DFT results

1. rock-salt NaBr [Fm-3m]: WC average electron effective mass 0.31 mₑ
2. AlB2-type TiB2 [P6/mmm]: GGA-PBE near-Fermi-level density of states (DOS, window half-width ≈ 0.2 eV) 0.136 states/eV per atom, direction-averaged Drude plasma frequency 3.539 eV, ωp (basal plane) 3.639 eV, bare c-axis plasma frequency ωp,c 3.330 eV, ρ0λ averaged over transport directions 23.25 10⁻¹⁶ Ω m², product of resistivity and electron mean free path in the ab plane 21.18 10⁻¹⁶ Ω m²
3. TiWRuAl [F-43m]: GGA-PBEsol near-Fermi-level density of states (DOS, window half-width ≈ 0.2 eV) 1.250 states/eV per atom, mean carrier speed at the Fermi energy 2.927 10⁵ m/s
4. ordered AlAs0.5Sb0.5 [P-4m2, tetragonal]: GGA-PBEsol mean atomic volume 25.9 Å3/atom